Computed values

Within r2SCAN+rVV10, orthorhombic Bi1 La1 Se2 Th1 [Pnma] is found to have an E_form of -1.70 eV atom⁻¹.
trigonal Mg2 Pb1 Se3 [P-3m1] was studied in HSE06 hybrid DFT, where its theoretical E_gap equals 1.57 eV.
Within HSE06 hybrid DFT, orthorhombic TiNF (titanium nitride fluoride) [Imma] is found to have an atomic volume of 12.6 A^3/atom.
Within r2SCAN meta-GGA, tetragonal Ca3 Mn5 N8 [P-4] is found to have an atomic volume of 12.7 A^3/atom.
Within r2SCAN meta-GGA, BaPt4B4 [I4/m] is found to have a volumetric mass density of 12.50 g cm⁻³, a cohesive energy Ec of 5.96 eV atom⁻¹ and a D(EF) of 0.185 per eV per atom.
Within r2SCAN meta-GGA, tetragonal La1 Na1 S4 [P4/nbm] is found to have a volumetric mass density of 3.54 g cm⁻³, a formation energy ΔEcp relative to the most competing phases of 30 meV atom⁻¹ and a cohesive energy Ec of 4.20 eV atom⁻¹.
hexagonal NaSe (disodium diselenide) [P6_3/mmc] was studied in r2SCAN meta-GGA, where its atomic volume equals 25.3 A^3/atom.
tetragonal Cr1 F6 Mg1 Rb2 [I4/mmm] was studied in r2SCAN+U, where its theoretical min. direct gap equals 2.44 eV.